1. Mo vacancy on Si-terminated C11b MoSi₂(101), ideal surface with the energetically preferred termination: PBEsol + transition-state theory with r2SCAN vibrations (remark: the same calculation in r2SCAN missed its lab check on pure metals' adatoms; its lowest form is Si vacancy plus Si on Mo's site; a lower path may exist; may depend on the cell's size; may not be converged with the cell's size; this ideal face wouldn't be stable in equilibrium; an unusually large prefactor, for which the harmonic approximation is untested) log10 D_defect (cm²/s) at 300 °C, ⊥ [010] -33.7, log₁₀ δD (surface mass transport, cm³/s, 100 °C, across [010], stoichiometric) -70.4, log₁₀ δD (surface mass transport, cm³/s, 300 °C, across [010], stoichiometric) -48.1, log₁₀ δD (surface mass transport, cm³/s, 400 °C, across [010], stoichiometric) -41.9